Calculated properties

Calculations on YSi2TaO8 (space group I-4m2) with MACE-MPA-0 (machine-learned potential) yield a single-crystal elastic constant C44 of 76.45 GPa, a ν$_{VRH}$ of 0.307, a longitudinal acoustic velocity (polycrystalline average) of 7.494 km/s, a polycrystalline transverse sound velocity of 3.953 km/s and a Debye characteristic temperature from elastic data of 584.3 K.
With PBEsol, we obtain for a neutral Pt vacancy (site 1 of 2) in TiPt3 (space group Cmmm) (under -0.5% of biaxial strain in the (110) plane, 32-atom cell) a DOS near E$_{F}$ (about ±0.4 eV) of 0.525 states/eV per atom.
Calculations on a (110) slab of zinc telluride (space group F$\bar{4}$3m) (4.4 Å film) with HSE06@PBE yield a calculated E$_{gap}$ of 3.16 eV. In experiments on bulk ZnTe (zincblende, F-43m), the band gap is 2.28 eV (300 K).
With HSE06, we obtain for ordered TaAs$_{0.75}$P$_{0.25}$ (space group C2) (remark: doubtful: it includes the strain energy of another functional's geometry) a ΔE$_{mix}$ vs. I41md TaAs and I41md TaP of 12.26 meV per atom.
With PBE+D2, we obtain for a neutral vacant silicon site (site 1 of 2) in ordered Ge$_{1.5}$Si$_{1.5}$N$_{4}$ (space group C2) (28-atom cell, from the pure elements) (remark: doubtful: it includes the strain energy of another functional's geometry) a formation enthalpy of 10.59 eV.
Calculations on WSiO4 (space group Cmmm) with PBEsol yield an a-axis lattice constant of 6.364 Å, a b-axis lattice constant of 6.602 Å, a c-axis lattice parameter of 2.680 Å, a mass density of 8.139 g/cm3, an average nearest-neighbor distance ⟨d$_{NN}$⟩ of 1.813 Å and a mean bond length at the W site for 6-fold coordination of 2.023 Å.
Calculations on a (11$\bar{2}$0) slab of CdPbSSe (space group R3m) (8.1 Å film) with HSE06@PBE yield a calculated min. direct gap of 2.266 eV.
With LDA, we obtain for a (001) slab of B27 titanium monosilicide (10.0 Å film) a surface energy σ of 2.87 J/m².
Calculations on substitutional molybdenum on the niobium site in CuNbO$_{3}$ (space group R$\bar{3}$c) (1 in 8) with PW91 (remark: doubtful: it includes the strain energy of another functional's geometry) yield a substitutional energy of 2.68 eV.
Calculations on a neutral Ti vacancy (site 1 of 2) in ZrTi3Si8 (space group Amm2) (36-atom cell, from the pure elements) with PET-OMat-S (machine-learned potential) yield a formation enthalpy of 3.18 eV.
Calculations on a (11$\bar{2}$0) slab of alpha-ditantalum carbide (space group P$\bar{3}$m1) (7.7 Å film) with PBE yield a DOS near E$_{F}$ (about ±0.2 eV) of 0.618 states/eV per atom.
With PET-OMAD-S (machine-learned potential), we obtain for ZnSiN2 (space group P3m1) a cell volume per atom of 10.5 Å3/atom.
Calculations on a (111) slab of CaF2-type cobalt disilicide (15.5 Å film) with PBEsol yield a vacuum work function of 5.15 eV. Experimentally, CoSi2 (Fm-3m) has a work function of 4.4 eV (approximate mid-value of reported values).
Calculations on Pd substituting for Ni in PtNiSi2 (space group Pmc21) (1 in 8) with r2SCAN yield a DOS near E$_{F}$ (about ±0.4 eV) of 0.248 states/eV per atom.
With r2SCAN, we obtain for a neutral vacant scandium site (site 1 of 4) in ordered Sc$_{0.875}$Al$_{0.125}$N (space group C2/m) (32-atom cell, from the pure elements) (remark: doubtful: it includes the strain energy of another functional's geometry) a formation enthalpy of 10.19 eV.
With PBE+D3(BJ), we obtain for an ultrathin sheet of Mg$_{2}$SnBr$_{6}$ (space group C2/m) (2 layers) a valence band maximum below the vacuum level of 6.28 eV.